Simulation summary

Ti₅SiN₈ in No. 82, neutral N self-interstitial (Nᵢ), supercell of 28 atoms by r2SCAN meta-GGA → computed widest gap in the density of states around EF 0.411 eV, computed ε(lowest unoccupied) − ε(highest occupied) 0.411 eV
AlSb in No. 63 by r2SCAN meta-GGA → electronic DOS in a window of about ±0.4 eV centered on the Fermi energy 0.330 states/eV per atom
beta-Si₃N₄ in No. 176, Ga-on-Si substitution (GaSi), 1/12 substitution by DFT (PBE) (remark: doubtful) → net spin magnetization integrated over the cell 0.364 μB, highest spin moment of any atom 0.147 μB
MgAg₂ in No. 63, (001) surface plane, 11.9-Å-thick slab by DFT (PBEsol) → surface energy σ 0.9 J/m^2